{"formula": "In4Rb4Po3Te", "sg": "Cm", "xc": "r²SCAN", "mean distance from Po to its 2 nearest neighbours [Å]": 3.061, "mean distance from Te to its 2 nearest neighbours [Å]": 2.993}
{"formula": "Rb4In4PoTe3", "sg": "Cm", "xc": "r²SCAN", "mean distance from Po to its 2 nearest neighbours [Å]": 3.051, "mean distance from Te to its 2 nearest neighbours [Å]": 2.985}